{"formula": "BiSbTe3", "case": "2D sheet, isotropic in-plane strain of -1%", "xc": "MACE-MPA-0+D3(BJ) (machine-learned potential)", "E_strained − E_unstrained [meV per atom]": 1.424, "average in-plane stress σ_2D (+ tensile, − compressive) [N/m]": -0.721}
{"formula": "WMoS2Te2", "sg": "P3m1", "case": "+4.5% biaxial strain in the (0001) plane", "xc": "PBE+D3(BJ)", "E_strained − E_unstrained [meV per atom]": 51.09, "mean in-plane stress σ_∥ (positive = tensile) [GPa]": 8.288}
{"formula": "MgZnO2", "sg": "C2/m", "case": "+3% uniaxial strain along [010], other dimensions held", "xc": "r2SCAN meta-GGA", "E_strained − E_unstrained [meV per atom]": 8.147, "uniaxial stress (tension positive) [GPa]": 8.906}
{"formula": "VTiO4", "sg": "I-4m2, #119", "case": "uniaxial [001] strain of -1.2%", "xc": "MACE-MPA-0 (machine-learned potential)", "E_strained − E_unstrained [meV per atom]": 0.551, "uniaxial stress (tension positive) [GPa]": -1.275}
{"formula": "GeSi2", "sg": "Cm, #8", "case": "uniaxial [001] strain of +0.75%", "xc": "Tersoff (force field)", "E_strained − E_unstrained [meV per atom]": 0.478, "uniaxial stress (tension positive) [GPa]": 0.981}
{"formula": "ordered In0.5Ga0.5AlO3", "sg": "R3, #146", "case": "biaxially strained by -3% in the (10-10) plane, cell otherwise fixed", "xc": "MACE-MPA-0 (machine-learned potential)", "E_strained − E_unstrained [meV per atom]": 27.27, "mean in-plane stress σ_∥ (positive = tensile) [GPa]": -15.61}
{"formula": "InGaO3", "sg": "R3c", "case": "+3% biaxial strain in the (0001) plane, other dimensions held", "xc": "MACE-MPA-0 (machine-learned potential)", "E_strained − E_unstrained [meV per atom]": 25.96, "mean in-plane stress σ_∥ (positive = tensile) [GPa]": 11.30}
{"formula": "ZnK4P2", "sg": "R-3m, #166", "case": "biaxially strained by +1% in the (0001) plane, cell otherwise fixed", "xc": "DFT (PBE)", "E_strained − E_unstrained [meV per atom]": 1.119, "mean in-plane stress σ_∥ (positive = tensile) [GPa]": 0.495}